Compound, Space group, System, Method, Remark, Result
baddeleyite-type HfO2, -, "V_Hf-V_O associate, O site with 3 Hf ligands, mean bond length 2.08 Å, net spin moment 0 μB when the charge is -2 and 1 μB when it is -3, metastable geometry at charge -3", HISS, the host also self-traps holes; such values missed their lab check, vertical emission energy for radiative capture of a hole by the defect in charge state -3 4.34 eV
Ti adatom on Rh(111), -, -, GGA-PBEsol, -, "distance to the closest Rh atom at the transition state for the easiest surface hop 2.20 Å; transition-state height above the clean surface's topmost atom, for the lowest-barrier hop 1.71 Å; Bader charge at the saddle point of the lowest-barrier hop 1.14 e; absolute Hirshfeld spin moment of the adatom at the saddle point of the easiest hop 0.00 μB"
gas-phase dissociative electron attachment e⁻ + ScCl3(NMe3) → ScCl3⁻ + NMe3, -, -, ωB97M-V//ωB97X-D3(BJ), not checked against measurements, thermochemical threshold at 0 K -0.08 eV
Ti(N(CH3)2)4 adsorbed on Si-terminated C54-TiSi2(111) precovered with 13.2 H per nm², -, slab cell with a surface area of 1.82 nm², rev-vdW-DF2, this method missed its lab check on clean surfaces; the surface itself rearranges; the layer rearranges into a lower form than its reference; the layer has a lower arrangement that the search missed; the search may have missed a lower arrangement of the layer; may include a further rebuilding of the surface, E_ads (negative if bound) -1.61 eV
Mn adatom on Zn(0001), -, -, transition-state theory on PBEsol with r2SCAN+rVV10's prefactor, "the same calculation in r2SCAN+rVV10 missed its lab check on barriers; functionals disagree on its spin; the prefactor is assumed, and may be tenfold off", Γex per path for adatom exchange with a surface atom at 25 °C 1300 s⁻¹; Γex per path for adatom exchange with a surface atom at 100 °C 86000 s⁻¹; Γex per path for adatom exchange with a surface atom at 250 °C 1e+07 s⁻¹; Γex per path for adatom exchange with a surface atom at 400 °C 1.5e+08 s⁻¹
a-InZnO (In:Zn = 2:1), -, "In atom (bonded to 6 O; 3.71 Å from the defect) at an O vacancy holding one H (charge +1; as H on metal; the missing O was bonded to 3 In; nearest metals In at 2.0 Å, In at 2.3 Å, In at 2.4 Å, In at 3.1 Å and In at 3.2 Å)", r²SCAN, "such values missed their lab check, which had only other elements; a learned potential made the glass; the structure isn't a minimum in HSE06", ¹¹⁵In quadrupolar coupling constant C_Q 169 MHz; quadrupolar asymmetry 0.20
WSi2, I4/mmm, "P trapped at a vacancy of Si, P next to 5 W and 9 Si, including the vacancy's formation, P taken from PH3 with release of H2, removed Si referred to the pure element", r²SCAN, not checked against measurements; vacancy energies converge slowly with the cell's size in this crystal, solution energy without ZPE correction 0.47 eV; dissolution energy including zero-point vibrational energy 0.29 eV
(101) surface of α-cristobalite SiO2 with 4.9 Q³ silanols/nm², -, "band of the bend of OH bonded to Si (mixed with the Si-O stretch of OH bonded to Si; motion of the slab's own bonds; 5 modes per cell) at the reacting site after the step O-MoOCl3* + NH3 → O-MoOCl2(NH2)* + HCl (earlier: MoOCl4 binds at O-H and loses Cl as HCl), 1.6 nm² per periodic cell", r2SCAN+rVV10, the product may have lower forms, relative contribution of the named vibration to the band 59 %